First-principles data

According to a mean-field microkinetic model on RPBE//rev-vdW-DF2 (worse than guessing on published processes), thermally activated ALD of molybdenum on Mo(110) with [Mo(η6-PhEt)2] in the first half-cycle and HCOOH in the second (doses: 10 Pa for 2 s then 100 Pa for 10 s, with 5 s purges, PhEt: ethylbenzene) (remark: this model missed its lab check; the model has no sink for the precursor's carbon, so any that stays limits growth; saturation is unsure, as dense layers rebuild the surface; no growth of Mo, with solid Mo4O11 favoured; that may be false, as this functional puts deposition too far uphill) has a net growth per cycle (GPC) of Mo at 100 °C of 0.00 atoms/nm², a net growth per cycle (GPC) of Mo at 300 °C of 0.00 atoms/nm² and a net growth per cycle (GPC) of Mo at 400 °C of 0.00 atoms/nm².
According to a mean-field microkinetic model on r²SCAN+rVV10//rev-vdW-DF2 (worse than guessing on published processes), thermal ABC-type ALD of MoSi$_2$ (A = MoOCl$_4$, B = SiHCl$_3$, C = H$_2$) on Si-terminated tetragonal MoSi$_2$(112) (doses: 10 Pa for 2 s then 100 Pa for 10 s then 100 Pa for 10 s, with 5 s purges) (remark: this model missed its lab check; some by-products' volatility is assumed; saturation is unsure, as dense layers rebuild the surface; no growth of MoSi2, with solid SiO2 favoured; that may be false, as this functional puts deposition too far uphill) has a net growth per cycle (GPC) of Mo at 100 °C of 0.00 atoms/nm², a net growth per cycle (GPC) of Si at 100 °C of 0.00 atoms/nm², a net growth per cycle (GPC) of Mo at 200 °C of 0.00 atoms/nm², a net growth per cycle (GPC) of Si at 200 °C of 0.00 atoms/nm², a net growth per cycle (GPC) of Mo at 400 °C of 0.00 atoms/nm² and a net growth per cycle (GPC) of Si at 400 °C of 0.00 atoms/nm².
According to a mean-field microkinetic model on r²SCAN+rVV10//rev-vdW-DF2 (worse than guessing on published processes), thermal ALD of Mo3Si on Si-terminated Mo3Si(110) from MoF5, then Si2Cl6, then H2 (doses: 10 Pa for 2 s then 100 Pa for 10 s then 100 Pa for 10 s, with 5 s purges) (remark: this model missed its lab check; growth from the precursor alone may be false; saturation is unsure, as dense layers rebuild the surface; no growth of Mo3Si; that may be false, as this functional puts deposition too far uphill; not yet steady) has a net growth per cycle (GPC) of Mo at 100 °C of 0.14 atoms/nm² and a net growth per cycle (GPC) of Si at 100 °C of 0.10 atoms/nm².